DFT results

Calculations on one Xe atom in porous low-k organosilicate glass (SiCOH) with two methyl groups per three Si atoms (simulated as Si27C18O45H54) (at the bottleneck in one periodic cell, closest contact 3.01 Å between Xe of the gas and H of the glass, opening centred 2.39 Å from the nearest atom of the undisturbed structure) with transition-state theory on r2SCAN+rVV10 (remark: not checked against measurements; the glass is a bond-switching model; the gas only turns or shifts at the saddle; one of the path's saddles is unconfirmed, so the barrier may be too low; the top is approximate, as no saddle converged; uncertain by an order of magnitude or more; a real film may be far more permeable) yield a log10 permeability coefficient (mol m⁻¹ s⁻¹ Pa⁻¹) for that cell at 25 °C, dilute gas of -13.2, a log10 permeability coefficient (mol m⁻¹ s⁻¹ Pa⁻¹) for that cell at 200 °C, dilute gas of -13.4 and a log10 permeability coefficient (mol m⁻¹ s⁻¹ Pa⁻¹) for that cell at 400 °C, dilute gas of -13.5.
Calculations on one Ne atom in SiO2 glass of ordinary density modelled by the bond-switching method with transition-state theory on r2SCAN on r2SCAN+rVV10 geometries (remark: the same calculation in r2SCAN+rVV10 missed its lab check on average over such films; the glass is a bond-switching model; uncertain by an order of magnitude or more; this model of silica is too open, and so too permeable; in some cells the top is approximate, as no saddle converged) yield a log10 of the permeability coefficient in mol/(m·s·Pa) at infinite dilution and 25 °C, median over 5 simulation cells of -17.7, a log10 of the permeability coefficient in mol/(m·s·Pa) at infinite dilution and 200 °C, median over 5 simulation cells of -16.2, a log10 of the permeability coefficient in mol/(m·s·Pa) at infinite dilution and 400 °C, median over 5 simulation cells of -15.5 and a log10 of the permeability coefficient in mol/(m·s·Pa) at infinite dilution and 900 °C, median over 5 simulation cells of -14.6.
With transition-state theory on r2SCAN+rVV10, we obtain for one Cl2 molecule in H-free amorphous silicon oxycarbide with 9 at.% C (Si42C10O64 model) (remark: not checked against measurements; the glass is a bond-switching model; for the intact gas, which may also react with the glass; may be too low, as a cell with no path isn't counted; uncertain by an order of magnitude or more; a real film may be far more permeable; in some cells the top is approximate, as no saddle converged) a log10 of the permeability coefficient in mol/(m·s·Pa) at infinite dilution and 200 °C, median over 4 simulation cells of -25.0, a log10 of the permeability coefficient in mol/(m·s·Pa) at infinite dilution and 400 °C, median over 4 simulation cells of -22.3 and a log10 of the permeability coefficient in mol/(m·s·Pa) at infinite dilution and 900 °C, median over 4 simulation cells of -19.4.
With transition-state theory on r2SCAN on r2SCAN+rVV10 geometries, we obtain for one CH4 molecule in amorphous SiOCN with 11% H (modelled as Si40O40N18C10H14) (remark: not checked against measurements; the glass is a bond-switching model; may hold only below about 10^5 Pa; uncertain by an order of magnitude or more; a real film may be far more permeable) a log10 of the permeability coefficient in mol/(m·s·Pa) at infinite dilution and 25 °C, median over 5 simulation cells of -42.8.